Calculated properties

Task: estimate the HISS + one-dimensional multiphonon theory with HSE06 coupling result for a Ba_{Hf}-Ta_{Hf} pair in monoclinic hafnium oxide in #14 (M_tot = 0 μ_B at q = -1, M_tot = 1 μ_B at q = -2) (remark: such values missed their lab check badly, and real capture can be far faster).
Answer: direct multiphonon capture cross-section at 300 K (electron capture at charge -1) 4.2e-16 cm²

Q: What does HSE06 + one-dimensional multiphonon theory give for a F_{O}-Li_{Zn} pair in IGZO in #10 (cation-ordered cell, O site with 3 In + 1 Zn neighbours and average bond length 2.12 Å, M = 2 μB at charge +2, M = 1 μB at charge +1) (remark: one charge would lose its carrier to a band; from an extrapolated curve; such values missed their lab check badly, and real capture can be far faster)?
A: The direct multiphonon capture cross-section at 300 K (hole capture at charge +1) is 3.8e-23 cm², the direct multiphonon capture cross-section at 450 K (hole capture at charge +1) is 2.8e-21 cm², the direct multiphonon capture coefficient at 300 K (hole capture at charge +1) is 3.1e-16 cm³/s and the activation energy of the capture cross-section near 300 K (hole capture at charge +1) is 0.32 eV.

Q: What does HSE06 + one-dimensional multiphonon theory give for Al_{N} in aluminum nitride (M_tot = 3 μ_B at q = +1, M_tot = 2 μ_B at q = 0) (remark: the carrier changes its orbital on the way; from an extrapolated curve; other routes probably dominate; such values missed their lab check badly, and real capture can be far faster)?
A: The direct multiphonon capture cross-section at 300 K (electron capture at charge +1) is 2.4e-18 cm², the direct multiphonon capture cross-section at 150 K (electron capture at charge +1) is 1.7e-18 cm², the direct multiphonon capture cross-section at 450 K (electron capture at charge +1) is 5.1e-18 cm², the direct multiphonon capture coefficient at 300 K (electron capture at charge +1) is 5e-11 cm³/s and the activation energy of the capture cross-section near 300 K (electron capture at charge +1) is 0.04 eV.

Task: estimate the DD-r2SCAN + one-dimensional multiphonon theory with HSE06 coupling result for Al on Si's site next to Si on N's site in β-Si3N4 in P63/m (on the N site with 3 Si neighbours at a mean 1.73 Å, net spin 1 μB at charge +3 and 0 μB at charge +2, in a metastable form at charge +2) (remark: one charge is never the lowest (negative U); the repulsion is overstated; such values missed their lab check badly, and real capture can be far faster).
Answer: direct multiphonon capture cross-section at 300 K (hole capture at charge +2) 2.8e-22 cm²

Q: What does HSE06 + one-dimensional multiphonon theory give for Sc on Al's site in α-Al2O3 in R-3c (net spin 1 μB at charge +1 and 0 μB at charge 0) (remark: from an extrapolated curve; such values missed their lab check badly, and real capture can be far faster)?
A: The direct multiphonon capture cross-section at 300 K (hole capture at charge 0) is 2.1e-18 cm², the direct multiphonon capture cross-section at 150 K (hole capture at charge 0) is 2e-19 cm², the direct multiphonon capture cross-section at 450 K (hole capture at charge 0) is 1.1e-17 cm², the direct multiphonon capture coefficient at 300 K (hole capture at charge 0) is 1.7e-11 cm³/s and the activation energy of the capture cross-section near 300 K (hole capture at charge 0) is 0.11 eV.

Task: estimate the HSE06 + one-dimensional multiphonon theory result for Cu on Zn's site next to interstitial H in wurtzite ZnO in P63mc (net spin 1 μB at charge +1 and 0 μB at charge 0) (remark: other routes probably dominate; depends on where the coupling is taken; such values missed their lab check badly, and real capture can be far faster).
Answer: direct multiphonon capture cross-section at 300 K (hole capture at charge 0) 1e-18 cm², direct multiphonon capture cross-section at 150 K (hole capture at charge 0) 3.5e-19 cm², direct multiphonon capture cross-section at 450 K (hole capture at charge 0) 2.2e-18 cm², direct multiphonon capture coefficient at 300 K (hole capture at charge 0) 9.1e-12 cm³/s and activation energy of the capture cross-section near 300 K (hole capture at charge 0) 0.05 eV

Q: What does r2SCAN + one-dimensional multiphonon theory with HSE06 coupling give for Mg on Ge's site in alpha-quartz GeO2 in P3121 (net spin 1 μB at charge -1 and 0 μB at charge -2) (remark: from an extrapolated curve; other routes probably dominate; such values missed their lab check badly, and real capture can be far faster)?
A: The direct multiphonon capture cross-section at 300 K (hole capture at charge -2) is 4.7e-20 cm².

Task: estimate the HSE06 + one-dimensional multiphonon theory result for an O_{C}-V_{C} pair in 4H-silicon carbide (at the h site of C and the k site of C, spin moment 1 μB in charge state +1 and 0 μB in charge state 0) (remark: other routes probably dominate; such values missed their lab check badly, and real capture can be far faster).
Answer: direct multiphonon capture cross-section at 300 K (electron capture at charge +1) 8.3e-19 cm², direct multiphonon capture cross-section at 150 K (electron capture at charge +1) 6.9e-19 cm², direct multiphonon capture cross-section at 450 K (electron capture at charge +1) 1.5e-18 cm², direct multiphonon capture coefficient at 300 K (electron capture at charge +1) 1.6e-11 cm³/s and activation energy of the capture cross-section near 300 K (electron capture at charge +1) 0.03 eV

Q: What does DD-r2SCAN + one-dimensional multiphonon theory with HSE06 coupling give for Sn on Zr's site in monoclinic ZrO2 in P21/c (net spin 1 μB at charge -1 and 0 μB at charge -2) (remark: one charge is never the lowest (negative U); from an extrapolated curve; such values missed their lab check badly, and real capture can be far faster)?
A: The direct multiphonon capture cross-section at 300 K (electron capture at charge -1) is 3.3e-16 cm².

Q: What does HSE06 + one-dimensional multiphonon theory give for a Fe_{Ga}-Fᵢ pair in gallium nitride (M_tot = 4 μ_B at q = 0, M_tot = 5 μ_B at q = -1) (remark: the same atoms are lower as another defect; other routes probably dominate; such values missed their lab check badly, and real capture can be far faster)?
A: The direct multiphonon capture cross-section at 300 K (electron capture at charge 0) is 1.4e-21 cm², the direct multiphonon capture cross-section at 150 K (electron capture at charge 0) is 4.6e-22 cm², the direct multiphonon capture cross-section at 450 K (electron capture at charge 0) is 7.1e-21 cm², the direct multiphonon capture coefficient at 300 K (electron capture at charge 0) is 3.6e-14 cm³/s and the activation energy of the capture cross-section near 300 K (electron capture at charge 0) is 0.08 eV.

Q: What does HISS + one-dimensional multiphonon theory with HSE06 coupling give for a vacancy of Ti in anatase TiO2 in I41/amd (net spin 2 μB at charge 0 and 1 μB at charge -1, in a metastable form at charge 0) (remark: one charge is never the lowest (negative U); one vibration describes it poorly; the carrier changes its orbital on the way; other routes probably dominate; such values missed their lab check badly, and real capture can be far faster)?
A: The direct multiphonon capture cross-section at 300 K (electron capture at charge 0) is 1.8e-20 cm².

Task: estimate the r2SCAN + one-dimensional multiphonon theory with HSE06 coupling result for P on Si's site next to interstitial H in alpha-quartz SiO2 in P3221 (net spin 1 μB at charge +1 and 0 μB at charge 0, in a metastable form at charge +1) (remark: one charge is never the lowest (negative U); one vibration describes it poorly; from an extrapolated curve; such values missed their lab check badly, and real capture can be far faster).
Answer: direct multiphonon capture cross-section at 300 K (hole capture at charge 0) 1.4e-16 cm²

Q: What does HISS + one-dimensional multiphonon theory with HSE06 coupling give for a Ge_{Si}-Nᵢ pair in silicon (net magnetization 1 μB (q = 0), 0 μB (q = -1), metastable geometry for q = -1) (remark: such values missed their lab check badly, and real capture can be far faster)?
A: The direct multiphonon capture cross-section at 300 K (electron capture at charge 0) is 1.1e-14 cm².

Q: What does DD-r2SCAN + one-dimensional multiphonon theory with HSE06 coupling give for Zn on Hf's site in HfZrO4 in Pc (net spin 1 μB at charge -1 and 0 μB at charge -2) (remark: one charge is never the lowest (negative U); the carrier changes its orbital on the way; the host also self-traps holes; from an extrapolated curve; near or past the s-wave limit, so it only shows fast capture; such values missed their lab check badly, and real capture can be far faster)?
A: The direct multiphonon capture cross-section at 300 K (hole capture at charge -2) is 8.1e-13 cm².

Q: What does HISS + one-dimensional multiphonon theory with HSE06 coupling give for N_{O} in rhombohedral perovskite lanthanum aluminate (net magnetization 1 μB (q = +2), 2 μB (q = +1), metastable geometry for q = +1) (remark: one charge is never the lowest (negative U); from an extrapolated curve; near or past the s-wave limit, so it only shows fast capture; such values missed their lab check badly, and real capture can be far faster)?
A: The direct multiphonon capture cross-section at 300 K (electron capture at charge +2) is 3.3e-14 cm².

Task: estimate the r2SCAN + one-dimensional multiphonon theory with HSE06 coupling result for N on O's site next to a vacancy of Ga in β-Ga2O3 in C2/m (on the Ga site with 4 O neighbours at a mean 1.84 Å and the O site with 3 Ga neighbours at a mean 1.87 Å, net spin 2 μB at charge 0 and 1 μB at charge -1) (remark: one charge is never the lowest (negative U); the host also self-traps holes; from an extrapolated curve; other routes probably dominate; near or past the s-wave limit, so it only shows fast capture; such values missed their lab check badly, and real capture can be far faster).
Answer: direct multiphonon capture cross-section at 300 K (hole capture at charge -1) 1.3e-14 cm²

Task: estimate the r2SCAN + one-dimensional multiphonon theory with HSE06 coupling result for Hg on Sn's site in rutile SnO2 in P42/mnm (net spin 1 μB at charge -1 and 0 μB at charge -2) (remark: such values missed their lab check badly, and real capture can be far faster).
Answer: direct multiphonon capture cross-section at 300 K (electron capture at charge -1) 1.3e-19 cm²

Task: estimate the HSE06 + one-dimensional multiphonon theory result for Sb_{Si} in disilicon dinitride oxide in #36 (M_tot = 0 μ_B at q = -1, M_tot = 1 μ_B at q = -2) (remark: one charge is never the lowest (negative U); the same atoms are lower as another defect; depends on where the coupling is taken; such values missed their lab check badly, and real capture can be far faster).
Answer: direct multiphonon capture cross-section at 300 K (electron capture at charge -1) 7.8e-21 cm², direct multiphonon capture cross-section at 150 K (electron capture at charge -1) 1.6e-23 cm², direct multiphonon capture cross-section at 450 K (electron capture at charge -1) 1.1e-19 cm², direct multiphonon capture coefficient at 300 K (electron capture at charge -1) 1.3e-13 cm³/s and activation energy of the capture cross-section near 300 K (electron capture at charge -1) 0.19 eV

Q: What does HSE06 + one-dimensional multiphonon theory give for a Be_{Ga}-V_{As} pair in gallium arsenide (net magnetization 0 μB (q = 0), 1 μB (q = -1), metastable geometry for q = 0) (remark: one charge is never the lowest (negative U); one vibration describes it poorly; such values missed their lab check badly, and real capture can be far faster)?
A: The direct multiphonon capture cross-section at 300 K (electron capture at charge 0) is 7.7e-16 cm², the direct multiphonon capture cross-section at 150 K (electron capture at charge 0) is 4.5e-16 cm², the direct multiphonon capture cross-section at 450 K (electron capture at charge 0) is 7.8e-16 cm², the direct multiphonon capture coefficient at 300 K (electron capture at charge 0) is 3.6e-08 cm³/s and the activation energy of the capture cross-section near 300 K (electron capture at charge 0) is 0.01 eV.

Q: What does HSE06 + one-dimensional multiphonon theory give for Si_{Y} in bixbyite yttrium oxide (Y site in a shell of 6 O, mean radius 2.28 Å, charge states +2 and +1 with net moments of 1 μB and 0 μB respectively) (remark: the carrier changes its orbital on the way; the host also self-traps holes; from an extrapolated curve; such values missed their lab check badly, and real capture can be far faster)?
A: The direct multiphonon capture cross-section at 300 K (hole capture at charge +1) is 7.4e-20 cm², the direct multiphonon capture cross-section at 150 K (hole capture at charge +1) is 3.9e-21 cm², the direct multiphonon capture cross-section at 450 K (hole capture at charge +1) is 3e-19 cm², the direct multiphonon capture coefficient at 300 K (hole capture at charge +1) is 5.1e-13 cm³/s and the activation energy of the capture cross-section near 300 K (hole capture at charge +1) is 0.10 eV.

Task: estimate the HSE06 + one-dimensional multiphonon theory result for a Hᵢ-Oᵢ pair in bixbyite indium oxide (M_tot = 1 μ_B at q = 0, M_tot = 0 μ_B at q = -1) (remark: one charge is never the lowest (negative U); the host also self-traps holes; from an extrapolated curve; near or past the s-wave limit, so it only shows fast capture; such values missed their lab check badly, and real capture can be far faster).
Answer: direct multiphonon capture cross-section at 300 K (hole capture at charge -1) 6e-14 cm², direct multiphonon capture cross-section at 150 K (hole capture at charge -1) 6.1e-14 cm², direct multiphonon capture cross-section at 450 K (hole capture at charge -1) 6.5e-14 cm², direct multiphonon capture coefficient at 300 K (hole capture at charge -1) 3.1e-07 cm³/s and activation energy of the capture cross-section near 300 K (hole capture at charge -1) 0.01 eV

Task: estimate the r2SCAN + one-dimensional multiphonon theory with HSE06 coupling result for V_{Si} in zircon-type ZrSiO₄ (net magnetization 0 μB (q = -2), 1 μB (q = -3), metastable geometry for q = -2) (remark: one charge is never the lowest (negative U); a lower electronic state was found; the carrier changes its orbital on the way; one vibration describes it poorly; from an extrapolated curve; the repulsion is overstated; such values missed their lab check badly, and real capture can be far faster).
Answer: direct multiphonon capture cross-section at 300 K (electron capture at charge -2) 4.3e-23 cm²